Relaxed structures from a DFT study of the aqueous oxidation of the Ge-H bond of GeH3-H by H2O2 with HF; 3 further explicit waters, its parts already together, one-step oxidation

They can include metastable forms and fragments. Learned potentials proposed many of the starting structures.

The reactants' complex (1 F, 1 Ge, 13 H and 5 O atoms, singlet), relaxed in B3LYP-D4 in a continuum of water:
20
pbc="F F F"
Ge -0.918 0.006 2.267
H -1.382 1.209 1.428
O 0.692 1.093 -1.748
O 1.655 0.074 -2.08
F -1.679 -2.238 -1.218
O -1.823 0.155 -1.466
O 0.985 -2.021 -0.537
O 1.72 2.217 0.449
H 0.591 -0.216 2.051
H -1.181 0.286 3.758
H -1.686 -1.253 1.834
H -0.893 0.502 -1.548
H 1.081 1.523 -0.933
H 0.039 -2.212 -0.713
H -1.766 -1.221 -1.318
H -2.173 0.55 -0.65
H 1.012 -1.75 0.394
H 1.386 -0.696 -1.5
H 1.675 1.57 1.172
H 2.664 2.422 0.359

The products' complex (1 F, 1 Ge, 13 H and 5 O atoms, singlet), relaxed in B3LYP-D4 in a continuum of water:
20
pbc="F F F"
Ge 2.347 -1.379 -0.919
H 0.827 0.453 -0.587
O 0.6 2.13 -0.939
O 0.841 -0.512 -0.349
F -1.846 2.541 0.202
O -0.083 -0.49 2.207
O -1.69 -1.211 -1.085
O -2.354 0.364 1.011
H 2.143 -2.812 -0.416
H 3.557 -0.688 -0.271
H 2.387 -1.288 -2.453
H 0.412 0.164 2.723
H 1.252 2.681 -0.479
H -2.26 -0.243 0.226
H -0.263 2.358 -0.526
H 0.367 -0.521 1.323
H -1.837 -2.158 -0.941
H -0.73 -1.062 -0.883
H -1.584 0.101 1.586
H -2.086 1.572 0.57
